First-principles data

Calculations on ordered Zn$_{0.5}$Cd$_{0.25}$Hg$_{0.25}$S (P-42m) with MACE-MPA-0 (machine-learned potential) yield an E$_{form}$ of -0.59 eV atom⁻¹.
With DFT (r2SCAN), we obtain for zirconium scandium vanadium telluride (Zr$_5$ScVTe$_2$) (Amm2) an E$_{form}$ of -0.50 eV atom⁻¹.
Calculations on LiH$_2$N (Fddd) with DFT (PBEsol) yield an E$_{form}$ of -0.56 eV atom⁻¹. When LiH2N (I-4) is measured, the formation enthalpy is -179.5 kJ/mol (single crystal, 298 K).
With MACE-MPA-0 (machine-learned potential), we obtain for nickel selenide (P4/nmm) (remark: doubtful: it includes the strain energy of another functional's geometry) an E$_{form}$ of -0.21 eV atom⁻¹. Experiment gives NiSe (phase not stated) a formation enthalpy of -14.1 kcal/mol (298 K).
With DFT (LDA), we obtain for zirconium tetrabromide (P2/c) (remark: doubtful: it includes the strain energy of another functional's geometry) an E$_{form}$ of -1.71 eV atom⁻¹. Experiment gives ZrBr4 (cubic, Pa-3) a formation enthalpy of -759.8 kJ/mol, or -1.575 eV/atom (298 K).
With optB88-vdW, we obtain for ordered Ga$_{0.125}$Al$_{0.875}$As$_{0.5}$Sb$_{0.5}$ (Cm) (remark: doubtful: it includes the strain energy of another functional's geometry) an E$_{form}$ of -0.38 eV atom⁻¹.
Calculations on hexagonal Pd2Ge (P-62m) with MACE-MPA-0 (machine-learned potential) yield an E$_{form}$ of -0.54 eV atom⁻¹.
Calculations on a sheet of In5GaTe3Se3 (Cm) (1 layer) with DFT (r2SCAN) (remark: doubtful: it includes the strain energy of another functional's geometry) yield an E$_{form}$ of -0.54 eV atom⁻¹.
With r²SCAN+D3(BJ), we obtain for Hg3Zn3Se3Te2S (P31m) an E$_{form}$ of -0.46 eV atom⁻¹.
Calculations on chalcopyrite silver indium sulfide (I-42d) with PET-OMat-S+D3(BJ) (machine-learned potential) yield an E$_{form}$ of -0.49 eV atom⁻¹.
With DFT (PBEsol), we obtain for Sc$_3$B$_5$P$_8$ (Pm) an E$_{form}$ of -0.45 eV atom⁻¹.
With PET-OMAD-S+D3(BJ) (machine-learned potential), we obtain for ordered Cd$_{0.5}$Zn$_{0.5}$Se (R3m) an E$_{form}$ of -0.52 eV atom⁻¹.
With DFT (PBEsol), we obtain for lead palladium arsenide (PbPd$_2$As$_2$) (P4/nmm) (remark: doubtful: it includes the strain energy of another functional's geometry) an E$_{form}$ of -0.26 eV atom⁻¹.
With DFT (LDA), we obtain for potassium thallium chloride (KTlCl$_2$) (P-3m1) (remark: doubtful: it includes the strain energy of another functional's geometry) an E$_{form}$ of -1.60 eV atom⁻¹.
Calculations on a 2D sheet of ordered Hf$_{0.25}$Zr$_{0.75}$SnSe$_4$ with DFT (PBE) (remark: doubtful: it includes the strain energy of another functional's geometry) yield an E$_{form}$ of -0.79 eV atom⁻¹.
Calculations on Sn3PbSe2S2 (P4/mmm) with PET-OMat-S (machine-learned potential) yield an E$_{form}$ of -0.44 eV atom⁻¹.